First-principles data

amorphous InGaZnO4 quenched at 270 K/ps, 13 O atoms (those within 4 Å of the defect) at an O vacancy (charge 0; the missing O was bonded to 2 In and 1 Zn; nearest metals Zn at 1.7 Å, In at 1.8 Å, In at 2.3 Å, Ga at 3.2 Å and Ga at 3.2 Å) / DFT-r2SCAN (remark: not checked against measurements; a learned potential made the glass) / mean O 1s binding energy shift in the initial-state approximation, relative to the same atoms without the defect 0.01 eV